DFT results

Task: estimate the r2SCAN + T-matrix and Boltzmann transport result for a substitutional Br impurity at the C site in 3C-CSi (space group F4̄3m, #216) (charge +1, no free-carrier scattering) (remark: this method missed its lab check on dopants that give free carriers; the defect's scattering is probably a little low; may not be converged in the phonon mesh).
Answer: number density of defects degrading the 300 K lattice thermal conductivity by 10% 1.9e+18 cm⁻³ and number density of defects degrading the 300 K lattice thermal conductivity by 50% 5.1e+19 cm⁻³